DFT results

- Sc₆CBi₂ [Fm3̄m]: r²SCAN on-site magnetic moment m_Sc 0.33 Bohr magnetons, on-site magnetic moment m_C -0.11 Bohr magnetons, on-site magnetic moment m_Bi -0.05 Bohr magnetons
- NiCr₅O₉ [P3̄]: r²SCAN+U EFG tensor eigenvalue V_zz for Ni 0.25 ×10²¹ V/m², η of the EFG at Ni 0.00, magnitude of e²qQ/h at the Ni site 0.990 MHz, highest-frequency Ni NQR line 0.495 MHz
- Ti₈Sn₄ON₃ [P3̄m1]: r²SCAN N(E_F) 0.77 per eV per atom
- Sr₂ScInSe₅ [Cmc2₁]: r²SCAN + SOC VB spin splitting 18 meV, α (VB spin splitting) 0.36 eV Å, conduction-band spin splitting Δ_c 0.00 meV
- AgNb₂Se₂S₄ [C2/m]: r²SCAN+rVV10 unscreened free-electron (Drude) plasma energy 2.20 eV, minimum unscreened plasma energy over polarizations 0.69 eV, lowest volume plasmon energy E_p 20.54 eV, solar absorptivity of the opaque material 62 %, luminous transmittance T_lum for a 10 nm thin film 42 %, hyperbolic window width 0.44 eV
- MnIr₃Al₂ [P3̄m1]: r²SCAN log-log slope of magnetic moment versus volume 0.45, inverse volume compressibility 240 GPa
- MgAu₂F₈ [P2₁/c]: r²SCAN shifted to the HSE06 gap long-wavelength refractive index 1.65, high-frequency dielectric constant 2.73, 589 nm refractive index 1.68, zero-frequency electronic birefringence Δn(0) 0.242, 589 nm birefringence 0.263, reciprocal dispersive power 38
- LaGaO₃ (lanthanum gallate) [I4/mcm]: r²SCAN shifted to the HSE06 gap refractive index at 589 nm (E ⊥ c) 2.10, index of refraction for c-polarized light (589 nm) 2.16